First-principles data

We ran r2SCAN meta-GGA on BaAu2Al3 [Cmcm] and found that its absolute value of the nuclear quadrupole coupling constant of gold is 81.9 MHz and its frequency of the uppermost Au NQR line is 42.0 MHz.
When Rh2Pt5 [C2/m, no. 12] is calculated with r2SCAN + SOC, the orbital magnetic moment of rhodium with spins along [2 0 −1] is 0.027 μB and the Rh orbital moment for magnetization along the b axis is 0.045 μB.
When Sr6Cu3N5 [P42mc, no. 105] is calculated with GW (G₀W₀@r2SCAN), the calculated smallest valence-to-conduction band separation at the same k-point is 1.57 eV, the calculated energy gap including spin-orbit interaction is 1.44 eV and the calculated minimum vertical band gap in the presence of SOC is 1.57 eV.
When p-type conduction in Sr2Pd3P3 [Immm, no. 71] is calculated with r2SCAN + SOC (remark: The undoped crystal's own electrons and holes change the coefficient by 10 μV/K or more up to 10²¹ per cm³ at 300 K, up to 10²¹ at 600 K and up to 10²¹ at 900 K, and the second set's often at heavier doping and lower temperature too. Those values, of which some even have their sign reversed, hang on the overlap, and on giving electrons and holes the same relaxation time. r2SCAN can close a real gap), the S (600 K, doping 1e+18 cm⁻³) is -1 μV K⁻¹ and the S (600 K, doping 1e+20 cm⁻³) is 0 μV K⁻¹.
We ran r2SCAN meta-GGA on Ir-193 Moessbauer spectrometry of Mn2IrPt9 [P4/mmm, no. 123] and found that its QS(Ir) is -0.20 mm/s, its electric field gradient V_zz at Ir is -1.27 ×10²¹ V/m² and its EFG asymmetry parameter η at the Ir site is 0.00.
We ran r2SCAN + SOC on Mn6Co5Ni [Immm, no. 71] and found that its anisotropy constant K is 0.030 MJ/m³ and its magnetocrystalline anisotropy (MCA) is 0.0022 meV per magnetic atom.
When MnPd4Zn5 [P4/mmm, no. 123] is calculated with r2SCAN + SOC, the magnetocrystalline anisotropy (MCA) is 0.12 meV per magnetic atom.
We ran G₀W₀@r2SCAN on elpasolite cesium silver antimony chloride (r2SCAN+rVV10 optimized structure) and found that its calculated band gap is 2.94 eV.
We ran r2SCAN meta-GGA on Ca2Cu3AuGa4 [P-4m2, no. 115] and found that its electric field gradient V_zz at Au is 1.45 ×10²¹ V/m² and its EFG asymmetry parameter η at the Au site is 0.00.
When the point defect B(i) in lithium metaborate [I-42d, no. 122] (growth conditions most conducive to defect formation) is calculated with r2SCAN with HSE06 band edges (remark: further charges may be stable), the formation energy (charge +3, Fermi level at VBM) is -6.80 eV, the formation energy (charge +1, Fermi level at VBM) is 0.29 eV, the formation energy (charge 0, Fermi level at VBM) is 6.24 eV, the formation energy (charge -1, Fermi level at VBM) is 11.67 eV, the formation energy (charge -2, Fermi level at VBM) is 19.01 eV and the formation energy (charge -3, Fermi level at VBM) is 27.01 eV.
When the point defect W(Nb) in monoclinic strontium metaniobate (on the 4e position, fractional coordinates 0.01, 0.53, 0.14) is calculated with r2SCAN with HSE06 band edges, the luminescence band width at 300 K for capture of a hole by the defect with charge 0 is 0.62 eV.
When Bi6GeTe10 [R-3m, no. 166] is calculated with HSE06 + SOC, the undoped c-axis Seebeck coefficient at 300 K is 208 μV K⁻¹ and the undoped c-axis Seebeck coefficient at 600 K is 278 μV K⁻¹.
When the (113) tetragonal La-1111 surface (terminated by Fe2As1.5 (out of Fe2As2), with La beneath, from the bulk band edges) is calculated with HSE06 hybrid DFT, the surface ionization potential is 4.29 eV.
We ran r2SCAN shifted to the HSE06 gap on Rb2KF6 [Amm2, no. 38] and found that its index of refraction along a at a wavelength of 589 nm is 1.35, its refractive index at 589 nm for light polarized along b is 1.98 and its c-axis refractive index at 589 nm is 1.35.
When MgPt3B [R-3m, no. 166] is calculated with r2SCAN meta-GGA, the electric field gradient V_zz at B is -0.39 ×10²¹ V/m² and the absolute value of the nuclear quadrupole coupling constant of boron is 0.380 MHz.
We ran r2SCAN meta-GGA on Zn4B6O12S [I-43m] (at 300 K) and found that its phonon frequency below which 50% of the heat is carried for a grain size of 100 nm is 99 cm-1 and its phonon frequency below which 90% of the heat is carried for a grain size of 100 nm is 560 cm-1.
When Cu2SiSeS2 [Imm2] is calculated with r2SCAN meta-GGA, the m_pol (holes) is 1.0 m0.
When the point defect Ba(Hf) in Ba4Hf3O10 [I4/mmm, no. 139] (4e site at (0, 0, 0.14), most favorable growth conditions for the defect) is calculated with r2SCAN with HSE06 band edges (remark: further charges may be stable), the formation energy for E_F in the middle of the band gap is 2.68 eV.
When AgGaGeO4 [I-4, no. 82] is calculated with r2SCAN meta-GGA, the root-mean-square displacement of Ag along one axis at 0 K is 0.050 Å, the root-mean-square displacement of Ga along one axis at 0 K is 0.040 Å, the root-mean-square displacement of Ge along one axis at 0 K is 0.039 Å and the root-mean-square displacement of O along one axis at 0 K is 0.061 Å.
We ran r2SCAN + SOC on MnPd14Ag [P4/mmm, no. 123] and found that its Mn orbital magnetic moment (spin quantization axis along c) is 0.014 μB, its Ag orbital magnetic moment (spin quantization axis along c) is 0.001 μB, its m_orb(Mn) for M ∥ a is 0.016 μB and its m_orb(Ag) for M ∥ a is 0.002 μB.
When NbCo2Rh [P4/mmm, no. 123] is calculated with r2SCAN + SOC, the anisotropy constant K is 0.79 MJ/m³, the magnetocrystalline anisotropy (MCA) is 0.13 meV per magnetic atom, the anisotropy field is 4.9 T, the magnetic hardness parameter κ is 2.48 and the upper bound on (BH)_max is 32 kJ/m³.
We ran r2SCAN meta-GGA on the neutral point defect Vac(Ti) in Ti3SnO8 [Immm, no. 71] (Wyckoff position 2a at (0, 0, 0), Ti-rich limit) and found that its formation energy of the unrelaxed defect is 17.17 eV and its Δμ_tot is 2 μB.
When Pu2(CN2)N2 [P-3m1, no. 164] is calculated with r2SCAN meta-GGA, the volume per atom is 14.6 Å³ per atom.
When KNaAgP [P21/m] is calculated with r2SCAN+rVV10 shifted to the HSE06 gap, the direct absorption coefficient at 589 nm is 13 per μm.